Computed values

Formula  Symmetry  System  Method  Remark  Result  experimental value
Ti2CoRuSi2  R3m  -  DFT-LDA  doubtful: it includes the strain energy of another functional's geometry  energy of formation -0.4 eV per atom  -
GeP4S7  P-3m1  -  r²SCANh  -  calculated smallest direct gap 0.597 eV  -
CISb  Pmmn  -  DD-r²SCANH  -  calculated smallest direct gap 3.604 eV  -
PdPt2BiTe  P21/m  -  SCAN  doubtful: the cells may differ in a second way, such as a distortion that only some of them made, so their differences needn't come from the stated change  density of states within about 0.2 eV of the Fermi level 0.506 states/eV per atom  -
PbCd2SeTe2  I4/mmm  -  MACE-MPA-0 (machine-learned potential)  -  bulk modulus 43 GPa  -
TaMnCoAl  F-43m  -  GAM  doubtful: the gap is so narrow that the bands may be crossed or inverted  calculated band gap 0.1 eV  -
SbAs  C2/c  -  r²SCAN+rVV10  doubtful: it includes the strain energy of another functional's geometry  energy relative to the Imm2 order 24.26 meV/atom  -
Ti5Pt  Cmmm  -  PET-MAD-S 1.6 (machine-learned potential)  without LO-TO splitting  top optical phonon 258 cm⁻¹  -
UPS  I4/mmm  -  HSE06 hybrid DFT  doubtful: it includes the strain energy of another functional's geometry  energy of formation -1.5 eV per atom  -
Rh2Ga2Sn  P-3m1  -  r2SCAN meta-GGA  -  volume 17 Å³ per atom  -
ZrCoNi2Al4  P4/mmm  -  r2SCAN meta-GGA  -  density of states within about 0.2 eV of the Fermi level 0.480 states/eV per atom  -
TaVO5  Pmc21  biaxially strained by +4.5% in the (001) plane  DFT (PBEsol)  -  lattice constant a 3.548 Å; lattice constant b 12.19 Å; lattice constant c 5.278 Å; density 4.537 g/cm³; mean distance to the nearest neighbour 1.779 Å; shortest distance from Ta to its first shell of neighbours 1.825 Å  -
SrFeSb2O6  R3  -  AK13  -  net moment 0.4 μB per atom  -
CdCr2TiO6  R3  -  SevenNet-0 (machine-learned potential)  -  elastic constant C44 56.11 GPa; Poisson's ratio (Hill average) 0.341; longitudinal speed of sound in a polycrystal 6.647 km/s; transverse speed of sound in a polycrystal 3.269 km/s; elastic Debye temperature 490.4 K  -
MgNbPt2  P4/mmm  -  DFT-LDA  doubtful: it includes the strain energy of another functional's geometry  energy of formation -0.8 eV per atom  -
Ca2Y3ScO8  Cm  -  HSE06 hybrid DFT  -  calculated smallest direct gap 4.773 eV  -
Ir3Ni2Cu  P3m1  -  MACE-MPA-0 (machine-learned potential)  -  energy of formation 0.1 eV per atom  -
Ni2CuAl4  R-3m  -  MACE-MPA-0 (machine-learned potential)  without LO-TO splitting  top optical phonon 306 cm⁻¹  -
Li2InICl2  I-42m  -  DFT (PBEsol)  doubtful  hole mass (harmonic mean over directions) 1.209 m_e  -
ZrVS2Se2  P-6m2  -  HSE06+D3(BJ)  -  energy of formation -1.1 eV per atom  -
SrCuIn3  I4mm  -  r²SCAN+D3(BJ)+SOC  -  energy of formation -0.4 eV per atom  -
La3Ru2Sn3  C2/m  -  DFT (PBEsol)  -  volume 25 Å³ per atom  -
Al7Mn2  C2/m  -  PET-OMat-S (machine-learned potential)  -  shear modulus (Hill average) 58.96 GPa; Young's modulus (Hill average) 150.1 GPa; Poisson's ratio (Hill average) 0.273; longitudinal speed of sound in a polycrystal 7.022 km/s; transverse speed of sound in a polycrystal 3.923 km/s; elastic Debye temperature 534.6 K  -
CO  Pnma  at p = 1 GPa  HSE06+D3  -  lattice constant a 7.342 Å; lattice constant b 5.423 Å; lattice constant c 3.698 Å; density 1.264 g/cm³; mean distance to the nearest neighbour 1.131 Å; shortest distance from O to its first shell of neighbours 1.131 Å  CO (solid) at ambient pressure: density 0.929 g/cm³
GaAl7Sb2As6  Pm  -  GW (G0W0@r²SCAN)  -  calculated band gap 1.6 eV  -
Na2ThAs2  P-3m1  -  DFT (PBEsol)  -  elastic constant C33 56.38 GPa; elastic constant C44 27.20 GPa; Poisson's ratio (Hill average) 0.243; longitudinal speed of sound in a polycrystal 3.857 km/s; transverse speed of sound in a polycrystal 2.247 km/s; elastic Debye temperature 251.0 K  -
Ca4LiSn2  R-3m  -  DFT-LDA  -  energy of formation -0.6 eV per atom  -
Al5SeS4  Immm  -  r2SCAN meta-GGA  -  density 3.196 g/cm³; mean distance to the nearest neighbour 2.547 Å; lattice constant a 3.647 Å; lattice constant b 5.221 Å; lattice constant c 18.67 Å; mean distance from the Al site to its 6 nearest neighbours 2.611 Å  -
LaCu3O4  Pm-3n  -  DFT (PBEsol)  -  energy of formation -1.4 eV per atom  -
SrLi2Au2Al2  R-3m  -  PET-OMat-S (machine-learned potential)  -  bulk modulus 42 GPa  -
ordered SnS0.5Te0.5  Amm2  -  rev-vdW-DF2  -  volume 28 Å³ per atom  -
PbSrCrSnO6  F-43m  -  LDA+U  -  net moment 0.2 μB per atom  -